Calculated properties

r2SCAN with the coupling to phonons gives Zr₂Nb₅In (space group P4/mmm, #123) a r2SCAN Sommerfeld coefficient of 46.99 mJ/(mol K²).